Calculated properties

When MgZnSe2 (P63mc) is calculated with PBEsol+D3(BJ), the bulk modulus is 57 GPa. When Ruddlesden–Popper Sr3Co2O5Cl2 is calculated with rev-vdW-DF2, the net magnetic moment is 0.24 μB/atom. When GeBi4Te7 (#164) is calculated with DFT-PBE (remark: doubtful: it includes the strain energy of another functional's geometry), the formation energy is -0.20 eV/atom. In experiments on it, the formation enthalpy is -231.7 kJ/mol (298 K, EMF). When CuAlSn (#107) (on the lattice of CuInSn) is calculated with WC, the computed band gap is 0.00 eV. We ran DFT-PBEsol on ThCrSe3 (#63) and found that its net magnetic moment is 0.68 μB/atom. When Rb4CuPBr3 (P-6m2) (at 2 GPa) is calculated with RPBE, the volume is 38.3 Å³/atom. We ran DFT-PBEsol on WNbAlC (#164) and found that its density of states within about 0.2 eV of the Fermi level is 0.410 states/eV per atom. We ran vdW-DF on Ti3NbCo8 (#160) (+3% biaxial strain in the (11-20) plane) and found that its density of states within about 0.4 eV of the Fermi level is 1.522 states/eV per atom. When BiFeO2S (#99) is calculated with AM05 (remark: not the ground state), the computed band gap is 0.00 eV. We ran SevenNet-l3i5 (machine-learned potential) on MnFe2Ni9 (#123) (+1.5% biaxial strain in the (110) plane) and found that its energy relative to the unstrained cell is 5.126 meV/atom and its mean in-plane stress, positive in tension is 4.892 GPa. When SnSi3O8 (#143) is calculated with DFT-PBEsol (remark: without LO-TO splitting), the highest zone-center phonon frequency is 1208 cm-1. When hexagonal La2O3 (P-3m1) (-2% uniaxial strain along [0001]) is calculated with DFT-PBE, the computed band gap is 3.79 eV. In experiments on unstrained La2O3 (P-3m1), the band gap is 6.0 eV (indirect, approximate).